First-principles data

r2SCAN gives AcPdO3 (space group Pnma) a density of 9.35 g/cm^3, an energy relative to the most stable decomposition products of 24 meV/atom, a cohesive energy Ec of 5.38 eV/atom and a DOS at EF of 0.35 per eV per atom.
r2SCAN+rVV10 gives monoclinic Ca₃ZrO₅ (space group C2/m) a volume of 14.8 Å3/atom.
spin-polarised G0W0 from HSE06 (with r2SCAN+U's spin-orbit coupling added) gives NaCu3MnTeO6 (space group C2) (start: HSE06) a SOC-corrected G₀W₀ bandgap (HSE06 starting point) of 2.54 eV, a conduction band edge spin splitting (HSE06+G0W0 with SOC) of 0.00 eV and a HSE06+G0W0+SOC energy of the lowest empty d level relative to the conduction band minimum of 3.15 eV.
r2SCAN predicts that Fe3GaIr2O9 (space group P63/mcm) has a volume of 10.8 Å3/atom.
r2SCAN predicts that tetragonal Na₈TiO₆ (space group I4̄) has a volume of 14.0 Å3/atom.
r2SCAN+rVV10 predicts that monoclinic Sr₂SnC₃ (space group C2/m) has a density of 4.02 g/cm^3, an energy relative to the most stable decomposition products of -11 meV/atom, a cohesive energy Ec of 5.48 eV/atom and a DOS at EF of 0.15 per eV per atom.
r2SCAN gives the (210) facet of tetragonal Co₃Si₅ (space group I4/m) a surface energy σ of 1.79 J/m².
r2SCAN predicts that the (100) surface of V3O4 (space group I4/mmm) has a surface energy σ of 1.10 J/m².